DFT results

- AlH(CH3)2 + Zn(C2H5)2 → Al(C2H5)(CH3)2 + ZnH(C2H5) (gas-phase ligand exchange): ωB97M-V//ωB97X-D3(BJ) (remark: not checked against measurements) reaction enthalpy at 298 K -21.4 kJ/mol, Gibbs energy of reaction at 100 °C and 1 bar -21.0 kJ/mol, Gibbs energy of reaction at 200 °C and 1 bar -21.3 kJ/mol, Gibbs energy of reaction at 300 °C and 1 bar -21.6 kJ/mol, Gibbs energy of reaction at 400 °C and 1 bar -22.1 kJ/mol